ωB97M-V/SMD//B3LYP-D4 with no outer waters predicts that [ZrF3(OH)(H2O)4] (solvent: water) (eight-coordinate dodecahedral, singlet spin state) has a Wiberg index for the zirconium–fluorine bond of 0.61, a WBO(Zr–OH) of 0.74 and a Zr–OH₂ bond order (Wiberg) of 0.25. ωB97M-V/SMD//B3LYP-D4 with no outer waters predicts that aqueous [ZrF2(OH)2(H2O)2] (distorted octahedral, singlet) has a Wiberg index for the zirconium–fluorine bond of 0.62, a WBO(Zr–OH) of 0.90 and a Zr–OH₂ bond order (Wiberg) of 0.28.